Calculated properties

When the dissociation of adsorbed HCOOH into adsorbed HCOO and H on CO-precovered Mo(110) (10.7 CO per nm²) (1.12 nm² cell) is calculated with optB88-vdW//rev-vdW-DF2 (remark: the same calculation in rev-vdW-DF2 missed its lab check on clean surfaces' barriers; any barrier to entering the layer is left out), the TS energy vs. gas-phase reactant is 0.16 eV.